InGaZnO₄ in the amorphous phase, O atom (of a hydroxyl; neighbours Ga at 2.09 Å (which has 5 O), In at 2.11 Å (5 O), Zn at 2.23 Å (5 O); H at 0.991 Å; 0.99 Å from the defect) at interstitial H (charge +1; as a hydroxyl; nearest metals In at 2.5 Å, Ga at 2.6 Å, Ga at 2.7 Å, Zn at 2.7 Å and In at 3.0 Å) by r2SCAN with a full core hole (remark: such values missed their lab check; a learned potential made the glass) => shift of the onset of the O K-edge absorption (relative to the same atom without the defect) 1.90 eV, shift of the centroid of the O K-edge absorption (relative to the same atom without the defect) 0.81 eV